Calculated properties

DFT-HSE06 predicts that F substituting for O (F_O) in rutile TiO2 (P42/mnm, tetragonal) (charge 0, spin 1/2, about Cs symmetry, nucleus: O with 3 Ti at 1.88 to 2.02 Å, 2.02 Å from the atom with the most spin) (remark: the sign means little, as η is near 1) has a ¹⁷O CQ of 1.33 MHz and a quadrupolar asymmetry parameter ηQ of 0.91. r2SCAN+rVV10 gives Hf-substituted perovskite SrTiO3 (1 Hf on Ti sites per 4 formula units) ((001) film clamped to the lattice of SrVO3, space group P4) (remark: not checked against measurements; for one orientation of the dopants) a maximum displacement of oxygen atoms from their ideal sites of 0.45 Å. CCSD(T)//PBE0-D3(BJ) predicts that the gas-phase reaction GeH3(NEtMe) → GeH2 + HNEtMe (remark: not checked against measurements) has a single-step barrier height in enthalpy at 298 K of 213.2 kJ/mol. rev-vdW-DF2 gives CH2NCH* on Si-terminated t-MoSi2(112) a net adsorbate charge (Bader partitioning of the electron density) of -1.62 e, a work-function difference between the surface with and without the adsorbate, one adsorbate per 1.24 nm² of -0.52 eV and a highest adsorbate normal-mode frequency (harmonic approximation) of 3014 cm-1. DFT-r2SCAN gives cation-codoped polar orthorhombic ZrO2 containing Lu (3.12% of cation sites) and Nb (3.12% of cation sites) (stress-free, one quasi-random Zr30LuNbO64 cell, uniform polarization reversal through the tetragonal structure) (remark: the same calculation in r2SCAN+rVV10 missed its lab check; real films switch at far lower fields) an intrinsic coercive field from max. dE/dP along the path, forward switching of 9.9 MV/cm and an ideal coercive field from the steepest point of the switching energy profile, backward of 9.7 MV/cm. DD-PBE0 gives V_O defect in amorphous Ga-Zn oxide, Ga/Zn = 2/1 (168-atom sample no. 5, Fermi level at the conduction band minimum, against ½O2) (remark: a learned potential made the glass; not checked against measurements; a lower path may be missing) a formation plus migration energy for long-range diffusion, from the lowest-energy site, charge state +2 of 6.10 eV. CCSD(T)//ωB97X-D3(BJ) gives the gas-phase dissociative electron attachment e⁻ + GeCl(NMe2) → Ge(NMe2) + Cl⁻ (remark: not checked against measurements) a 0 K thermochemical limit for the reaction of 0.64 eV. optB88-vdW//r2SCAN+rVV10 gives the reaction O-[C3H9Si]* + Hf(NMe2)4 → O-Hf(NMe2)3* + [C3H9Si]NMe2 (Hf(NMe2)4 = tetrakis(dimethylamido)hafnium) at a full inhibitor layer of (dimethylamino)trimethylsilane (bound by SiMe3(NMe2) + H* → SiC3H9* + C2H7N; 2.5 per nm²), less one molecule per cell, on Ru(0001) surface covered by disordered RuO2 with 3.8 OH/nm² (Ru native-oxide model) (1.57 nm² cell) (remark: not checked against measurements; from a constrained structure, not a true saddle; its electronic state is in doubt; one patch of a glass that a learned potential made; other bonds change too; the top may be a constrained point on the way into the layer) a ΔETS (vs. separated reactants) of 1.32 eV. DFT-r2SCAN predicts that a three-Ga-backed N dangling-bond trap near the HfO2-on-GaN(0001) interface (1.3 Å into the GaN from interface 2, the N face, (000-1), of GaN against HfO2) (remark: one site in one model; the defect moves or rebonds away from this site; the same calculation in HSE06 failed its lab check on Si and SiC) has a defect transition level (+1/-1) above EV of GaN of 0.87 eV. DD-r2SCAN gives the H-H pair (H_i–H_i) in β-Si3N4 (P63/m, hexagonal) (in its lowest form at each charge) (remark: the pair may not be bound; not checked against measurements) a relaxation volume ΔV_rel of the +2 charge state, Fermi energy at the valence band edge of 4.5 Å3, a relaxation volume at charge +2, Fermi level at the bottom of the conduction band of 9.1 Å3, a change in formation energy per unit tensile biaxial strain in the (001) plane for charge state +2 with the Fermi level at the valence band maximum of -167 meV/% and a formation energy change per unit tensile strain under [100] uniaxial stress, q = +2, EF at the valence band maximum of -48 meV/%. DFT-r2SCAN predicts that wurtzite GaN alloyed with Ca and Zr at 4.17% and 4.17% of the cation sites, respectively (stress-free, one quasi-random Ga44Ca2Zr2N48 cell) (remark: the same calculation in r2SCAN+rVV10 missed its lab check) has an ordinary component of the high-frequency dielectric tensor, E ⊥ c of 5.54 and an ε∞ parallel to c of 5.71. RPBE on r2SCAN geometries gives Ag migration by the vacancy mechanism in TaN (P-6m2) (on Ta's site, paired with a vacancy of Ta) (remark: not checked against measurements) a solute–vacancy binding enthalpy at 0 K (positive when the pair is bound) of 0.69 eV. r2SCAN+rVV10 gives the reaction Si-O + NH3 → Si-NH2 + H-O of one molecule with one Si-O bond in borophosphosilicate glass with three B and two P to 14 Si (modelled as Si28B6P4O75) (at one 1.66 Å bond picked for a low transition state, with the attacked Si bonded to 4 O, and the leaving O to 1 P and 1 Si at an angle of 123° to the bond, at the transition state) (remark: the glass is a bond-switching model; other bonds change too) an imaginary frequency (rest of the glass fixed) of 526 cm-1, a Si–O distance for the scissile bond (attacked to departing atom) of 3.24 Å, a Si–N distance (attacked atom to the molecule's N) of 1.69 Å, a distance between the N of the molecule and the transferred H of 2.16 Å and a distance between the leaving O and the transferred H of 0.98 Å. DFT-r2SCAN predicts that a substitutional Zr impurity (Zr_C) in cubic diamond (C) (charge 0) (remark: such values missed their lab check) has a C 1s core-electron binding energy shift ΔCEBE referenced to defect-free bulk (initial-state model, mean of 3 atoms at a distance of 1.9 Å from the defect centre) of -1.97 eV, a C 1s EB(defective) − EB(pristine) in the initial-state picture for an atom 2.1 Å from the defect centre of -2.06 eV, a C 1s core-electron binding energy shift ΔCEBE referenced to defect-free bulk (initial-state model, mean of 3 atoms at a distance of 2.3 Å from the defect centre) of 0.61 eV, a C 1s core-electron binding energy shift ΔCEBE referenced to defect-free bulk (initial-state model, mean of 3 atoms at a distance of 2.6 Å from the defect centre) of 0.68 eV and a C 1s core-electron binding energy shift ΔCEBE referenced to defect-free bulk (initial-state model, mean of 5 atoms at a distance of 2.7 Å from the defect centre) of -0.01 eV. DFT (LDA) gives polar orthorhombic (Pca21) HfO2 with Zr on 75% of the cation sites (stress-free, one quasi-random Zr24Hf8O64 cell, uniform polarization reversal with the polar and spacer layers swapping roles) (remark: not checked against measurements) an end-point energy difference of the switching path (final minus initial) at fixed dopant arrangement of 0.1 meV per formula unit and a switched charge density along c divided by two (Ps) of 56.5 μC/cm². DFT (LDA) gives an antiparallel bilayer of WS2 in AbA CbC stacking (sites lettered from the bottom, anions in capitals) (remark: not checked against measurements) an energy relative to AbA BaB stacking of 28.71 meV per unit cell, an interlayer distance between facing atomic planes of 3.067 Å, an interlayer shear mode (SM) frequency for rigid layers of 12.2 cm-1 and a LB mode frequency (rigid-layer approximation) of 24.9 cm-1. rev-vdW-DF2 predicts that H atom transfer from adsorbed CH3CCHCCH2 to the Al-terminated θ-CuAl2(001) surface, leaving CH2CCHCCH2* (remark: not checked against measurements) has a ΔEr (each adsorbed species calculated separately) of 0.58 eV. TASK on r2SCAN geometries predicts that ZnO (P63mc) with Sb on 2.78% of the Zn sites (1.2×10²¹ cm⁻³) (periodic array of neutral dopants, at the undoped r2SCAN lattice, site symmetry 3m, no spin-orbit coupling) (remark: not checked against measurements; another form is close in energy, and other methods may prefer it) has a Fermi energy measured from the bottom of the conduction band for rigid filling of the undoped host bands with as many electrons of 1.139 eV and a rigid-band density of states at the Fermi level of the undoped host at the same electron concentration of 2e+21 per eV per cm³. ωB97M-V/SMD//B3LYP-D4 predicts that the aqueous cleavage of the Si-O bond of SiF3-OB(OH)3⁻ (a cluster model of borosilicate glass) by F⁻ (3 further explicit waters, etchant at 1 mol/L, associative path) (remark: this method missed its lab check; continuum solvation is poor at so high a charge) has a Gibbs energy ΔG at 25 °C of the third intermediate (an adduct) referenced to infinitely separated reactants of -3.7 kJ/mol, a Gibbs free energy of the fourth transition state (Si-O bond cleavage) relative to the separated reactants at 25 °C of 23.3 kJ/mol and a relative Gibbs energy of the post-reaction complex (25 °C, separated reactants as zero) of -2.2 kJ/mol. LAK on r2SCAN geometries predicts that S-doped β-Ga2O3 (C2/m, 5.56% of O sites substituted, 3.2×10²¹ cm⁻³) (periodic array of neutral dopants, site beside 3 Ga (1 of them tetrahedral), at the undoped r2SCAN lattice, no spin-orbit coupling) (remark: not checked against measurements; the valence band edge is ill-defined) has a theoretical mean energy of the S p level in the gap (above the valence band edge) of 0.40 eV, a theoretical bottom of the S p level in the gap (above the valence band edge) of 0.04 eV, a theoretical top of the S p level in the gap (above the valence band edge) of 0.64 eV, an occupation of the S p level between the VBM and CBM of 100 % and a share on S of the S p level in the gap of 32 %. PBE0-D3(BJ)//ωB97X-D3(BJ) gives gaseous SbBr2 (name: antimony dibromide) (remark: not checked against measurements; a ground state's spin is unsure) an adiabatic electron affinity EA_ad of 1.97 eV and a vertical photodetachment energy of the anion of 3.45 eV. PBE0-D3(BJ)//ωB97X-D3(BJ) predicts that the gas-phase dissociative electron attachment e⁻ + Ta(NtBu)Br2 → TaBr2⁻ + NtBu (remark: not checked against measurements; a ground state's spin is unsure) has a 0 K thermochemical limit for the reaction of 4.55 eV. transition-state theory on r2SCAN+rVV10 gives the reaction Mo(CO)6 → Mo(CO)5* + CO* at a full inhibitor layer of hexanethiol (bound by HexSH → C6H13S* + ½ H2; 6.1 per nm²), less one molecule per cell, on clean (110) facet of W (1.48 nm² cell, gas at 10 Pa) (remark: not checked against measurements; a lower path may exist; from a constrained structure, not a true saddle; the reference layer relaxed to a lower form; the top may be a constrained point on the way into the layer; with estimated vibrations) an Arrhenius activation energy at 250 °C, relative to the adsorbed state of 2.89 eV, a log10 of the pre-exponential factor for the reaction from the adsorbed state in s⁻¹ at 250 °C of 10.4, a log10(k/s⁻¹) from the adsorbed state at 250 °C of -17.4, a base-10 logarithm of the reverse rate coefficient in s⁻¹ at 250 °C of -25.6 and a log10 of the reactive sticking coefficient at 250 °C of -30.2. DFT-HSE06 predicts that Si substituting for Hf (Si_Hf) in monoclinic HfO2 (P21/c, monoclinic) (net spin 0 μB at charge 0 and 1 μB at charge -1, in a metastable form at charge 0) has a trap level Et − Ev (0/−) of 4.70 eV and a trap depth Ec − Et (0/−) of 1.02 eV. ωB97M-V//ωB97X-D3(BJ) gives the unimolecular decomposition of gaseous V(SH)⁺ to SH⁺ and atomic vanadium (remark: not checked against measurements; a ground state's spin is unsure) a fragmentation energy at 0 K of 6.51 eV. HSE06 on r2SCAN geometries predicts that an O atom (bonded to 1 Ga and 2 Zn; 2.68 Å from the defect) at interstitial H (charge -1; as a hydroxyl; nearest metals In at 2.6 Å, In at 2.7 Å, Zn at 2.8 Å, Ga at 2.8 Å and Zn at 3.2 Å) in a-In–Ga–Zn–O with cation ratio In:Ga:Zn = 2:1:1 (remark: such values missed their lab check; a learned potential made the glass; it may ionize in a larger cell; metals trap two of the electrons, and in HSE06 such forms are almost never as stable as charge +1) has a NQCC C_Q for ¹⁷O of 5.81 MHz. optB86b-vdW on r2SCAN geometries predicts that dissolved Ni in TiB2 (P6/mmm) (rich limits set by the pure elements or spontaneous vacancies, ignoring other compounds) (remark: not checked against measurements; may not be converged with the cell's size; this route is in doubt) has a Ti-rich equilibrium activation enthalpy of interstitial diffusion, with its most stable site as the zero of energy of 5.85 eV and a B-rich equilibrium activation enthalpy of interstitial diffusion, with its most stable site as the zero of energy of 5.93 eV. HSE06 on r2SCAN geometries predicts that a Zn atom (bonded to 4 O; 2.73 Å from the defect) at an O vacancy (charge 0; the missing O was bonded to 3 In and 1 Zn; nearest metals In at 1.4 Å, In at 2.0 Å, In at 2.7 Å, Zn at 2.7 Å and Ga at 3.1 Å) in amorphous InGaZnO4 quenched at 3 K/ps (remark: such values missed their lab check; a learned potential made the glass; it may ionize in a larger cell) has a ⁶⁷Zn NQCC (C_Q) of 21.4 MHz. LAK on r2SCAN geometries gives an O vacancy holding one H (charge 0; as H on metal; the missing O was bonded to 3 Ga; nearest metals Ga at 1.7 Å, Ga at 1.9 Å, Ga at 2.1 Å, Ga at 2.8 Å and Ga at 3.1 Å) in Ga2O3 in the amorphous state (remark: not checked against measurements; a learned potential made the glass; this form is never the stable one in HSE06) a standard deviation of the complete electron paramagnetic resonance line shape from hyperfine coupling to indium, gallium and hydrogen nuclei of 111.7 mT, an overall ESR hyperfine broadening from In, Ga and H nuclei (standard deviation σ, single dominant nucleus excluded) of 48.6 mT and a fractional spin participation ratio in a supercell of approximately 180 atoms of 0.041. DFT-r2SCAN predicts that a Ga atom (neighbours O at 1.94, 1.97, 2.00, 2.02, 2.06 and 2.20 Å; nearest metal Zn at 2.87 Å) in a-In–Ga–Zn–O with cation ratio In:Ga:Zn = 5:1:3 (defect-free, quenched sample 4) (remark: not checked against measurements; a learned potential made the glass) has an initial-state Ga 1s core-level binding energy shift relative to the Ga average in the defect-free film of -0.16 eV. DFT-PBEsol gives the band of the torsion of OH bonded to Si (one mode per cell) at the reacting site before the step O-H* + O-Hf(C5H5)(NMe2)2* → (O)2Hf(C5H5)(NMe2)* + HNMe2 (earlier: HfCp(NMe2)3 binds at O-H and loses NMe2 as HNMe2) on amorphous SiO2 slab bearing 4.1 OH per square nanometer of surface (1.5 nm² cell) (remark: not checked against measurements; one small patch, and a learned potential made the glass; rough, from few k-points) an integrated IR absorption intensity per cell, summed over both in-plane polarisations of 94 km/mol. HSE06+rVV10 on r2SCAN+rVV10 geometries gives one Ga atom on free-standing pristine monolayer 1T-PtSe2 (remark: not checked against measurements; a trap on the path costs more to leave) a through-plane migration barrier across the sheet from the landing site of 1.44 eV.